First-principles data

Compound	System	Method	Smallest bond length d(Cu–Cu) [angstrom]	Cu-Cu bond length (max) [angstrom]	Bond length between surface Cu and adsorbate Hf [angstrom]
clean Cu(100) surface	surface Cu atom (bonded to 8 Cu, and to Hf of the adsorbate; 0.3 Å below the adsorbate-free surface's top heavy atom) beside intact adsorbed HfCl4, adsorption density 0.99 nm⁻²	r²SCAN+rVV10	2.36	2.51	2.42